DFT results

| Crystal | Space group | System | Theory | Remark | Result |
|---|---|---|---|---|---|
| Nb₂PbCaO₆ | P4mm, #99 | - | DFT (PBEsol) | - | calculated band gap 0.00 eV |
| Cu₂AsCl | P6̄m2, #187 | P = 2 GPa | PBE+D3(BJ) | - | volume 18.7 Å³/atom |
| Al₈CuNi₆Pt | Pmmm, #47 | - | DFT (r2SCAN) | doubtful: it includes the strain energy of another functional's geometry | formation energy -0.68 eV/atom |
| NiSi2 | Fm-3m | +1.5% biaxial strain in the (001) plane | PET-MAD-S 1.6 (machine-learned potential) | - | energy relative to the unstrained cell 4.634 meV/atom; mean in-plane stress, positive in tension 3.778 GPa |
| MoB₂ | P6₃/mmc, #194 | - | PET-OMAD-S (machine-learned potential) | - | lowest optical phonon at the zone centre (negative if imaginary) 179.8 cm⁻¹ |
| ordered Sn₀.₁Si₀.₄Ge₀.₅ | I4̄, #82 | +0.8% uniaxial deformation along [001] | HSE06@PBE | - | calculated band gap 1.01 eV |
| NbTiSi₄ | P2₁/m, #11 | - | PET-MAD-S 1.6 (machine-learned potential) | - | volume 14.4 Å³/atom |
| ordered Hg₀.₅Zn₀.₅S | Cm, #8 | -3% uniaxial deformation along [010] | DFT-LDA | - | volume 21.5 Å³/atom |
| HfSc₂SiO₇ | Cm, #8 | in the unit cell of Sc₂GeSiO₇ | HSEsol | - | calculated band gap 6.41 eV |
| Cu₂SiP₂ | Pmmm, #47 | - | DFT (PBE) | - | volume 15.5 Å³/atom |
| Fe4As | Pm-3m | - | PW91 | - | net magnetic moment 1.92 μB/atom |
| Pd₂CoRuSi₈ | P4mm, #99 | - | DFT (PBEsol) | - | formation energy -0.40 eV/atom |
| BaSrTa2O6 | P4/mmm | - | DFT (PBEsol) | - | volume 13.3 Å³/atom |
| ordered Si₀.₅Ge₀.₂₅Sn₀.₂₅ | R3m, #160 | uniaxial ε_[112̄0] = -1.5%, ε⊥ = 0 | DFT (PBEsol) | - | density of states within about 0.2 eV of the Fermi level 0.075 states/eV per atom; energy relative to the unstrained cell 2.167 meV/atom; uniaxial stress, positive in tension -1.828 GPa |
| Sr2OCl2 | Cmmm | at 1.5 GPa | revPBE | - | volume 24.1 Å³/atom |
| HfGeO₄ | R3̄m, #166 | - | MACE-MPA-0 (machine-learned potential) | - | formation energy -2.40 eV/atom |
| V3NiAl2B | Fd-3m | - | DFT (PBE) | - | formation energy -0.43 eV/atom |
| WLa₂O₆ | I4̄2m, #121 | (001) in-plane biaxial strain of -1% | DFT (PBE) | - | energy relative to the unstrained cell 1.247 meV/atom; mean in-plane stress, positive in tension -1.204 GPa |
| Ni₂Co₄FeMn | P3m1, #156 | (0001) in-plane biaxial strain of -2% | DFT-LDA | - | calculated band gap 0.00 eV |
| AgRu₂Ti | Fm3̄m, #225 | - | SevenNet-l3i5 (machine-learned potential) | - | lowest optical phonon at the zone centre (negative if imaginary) -93.88 cm⁻¹ |
| ZnPtTi₂ | P4mm, #99 | - | revPBE | - | formation energy -0.58 eV/atom |
| NbWO₄ | Cmmm, #65 | P = 10 GPa | DFT (r2SCAN) | - | lattice constant a 6.992 Å; lattice constant b 6.936 Å; lattice constant c 2.739 Å; density 8.520 g/cm³; mean distance to the nearest neighbour 1.967 Å; mean distance from the W site to its 6 nearest neighbours 1.998 Å |
| ordered Sn₀.₅Si₀.₅O₂ | Cmmm, #65 | - | DFT (PBEsol) | - | volume 10.0 Å³/atom |
| Nb₂MoHfN₄ | Pmm2, #25 | in the unit cell of HfZrNb₂N₄ | DFT (PBEsol) | - | mean distance to the nearest neighbour 2.213 Å; mean distance from the Mo site to its 6 nearest neighbours 2.217 Å |